First-principles data

| Compound | Space group | Theory | Remark | Result |
|---|---|---|---|---|
| monoclinic Rb2YScSe2S2 | P2/m, No. 10 | vdW-DF2 | - | hole effective mass m_h* harmonically averaged over directions 0.494 m_e; Hill-averaged shear modulus G_H 25.19 GPa; VRH-averaged elastic modulus E 62.47 GPa; max. Γ phonon freq. (computed cell) 251.1 cm-1; ΔE_mix vs. P2/m Rb2YScSe4 and P2/m Rb2YScS4 6.107 meV atom⁻¹; Poisson's ratio (Hill) 0.240 |
| rhombohedral KTlI2 | R3m, No. 160 | SG4 | - | hole effective mass m_h* harmonically averaged over directions 1.257 m_e; Hill-averaged shear modulus G_H 5.37 GPa; VRH-averaged elastic modulus E 14.17 GPa; C11 16.98 GPa; C12 9.22 GPa |
| monoclinic Mg2SbAs3 | C2, No. 5 | HSE12s | - | hole effective mass m_h* harmonically averaged over directions 0.340 m_e; Hill-averaged shear modulus G_H 19.58 GPa; VRH-averaged elastic modulus E 50.26 GPa; max. Γ phonon freq. (computed cell) 283.4 cm-1; ΔE_mix vs. I4122 MgAs2 and I4122 MgSb2 7.241 meV atom⁻¹; Poisson's ratio (Hill) 0.283 |
| rhombohedral K3Na3SbAs2H3 | R3, No. 146 | SOGGA | - | hole effective mass m_h* harmonically averaged over directions 0.771 m_e |
| rhombohedral Pb3ZnSe2Te2 | R-3m, No. 166 | r2SCAN meta-GGA | doubtful: the gap is so narrow that the bands may be inverted | hole effective mass m_h* harmonically averaged over directions 0.190 m_e |
| Mg4S2SeTe | Pm | DFT (PBEsol) | - | hole effective mass m_h* harmonically averaged over directions 0.540 m_e; Hill-averaged shear modulus G_H 14.58 GPa; VRH-averaged elastic modulus E 39.72 GPa; max. Γ phonon freq. (computed cell) 350.2 cm-1; Poisson's ratio (Hill) 0.362; longitudinal wave speed c_L in a polycrystal 4.775 km s⁻¹ |
| monoclinic Pb2GeSiO8 | C2/m, No. 12 | r2SCAN meta-GGA | - | hole effective mass m_h* harmonically averaged over directions 4.088 m_e |
| orthorhombic ErSBr | Pmmn, No. 59 | rVV10 | doubtful: the gap is so narrow that the bands may be inverted | hole effective mass m_h* harmonically averaged over directions 0.461 m_e |
| tetragonal Cu4HfTe4 | I-42m, No. 121 | r2SCAN+SOC | - | hole effective mass m_h* harmonically averaged over directions 0.548 m_e |
| trigonal Sr2SCl2 | P-3m1, No. 164 | optB88-vdW | doubtful: it relaxed to a cell whose proportions differ from the given one's by over 8% | hole effective mass m_h* harmonically averaged over directions 1.159 m_e; Hill-averaged shear modulus G_H 15.41 GPa; VRH-averaged elastic modulus E 40.33 GPa; C11 65.49 GPa; C12 30.65 GPa |
| monoclinic Rb2KTlCl4 | P2/m, No. 10 | revTPSS | doubtful | hole effective mass m_h* harmonically averaged over directions 1.922 m_e |
| NaBa2SbO | P4/mmm | MGGAC | - | hole effective mass m_h* harmonically averaged over directions 0.192 m_e |
| orthorhombic Al5PAsSb3 | Imm2, No. 44 | r2SCAN meta-GGA | - | hole effective mass m_h* harmonically averaged over directions 0.249 m_e |
| monoclinic Cs2Li2SnO4 | C2/m, No. 12 | revTPSS | - | hole effective mass m_h* harmonically averaged over directions 1.812 m_e |
| tetragonal AuH4WNS4 | I-4, No. 82 | DFT-LDA | - | hole effective mass m_h* harmonically averaged over directions 1.440 m_e |
| rhombohedral HgBe2S2Se | R3m, No. 160 | DFT (PBEsol) | - | hole effective mass m_h* harmonically averaged over directions 0.238 m_e; Hill-averaged shear modulus G_H 34.34 GPa; VRH-averaged elastic modulus E 88.97 GPa; C11 107.7 GPa; C12 44.63 GPa |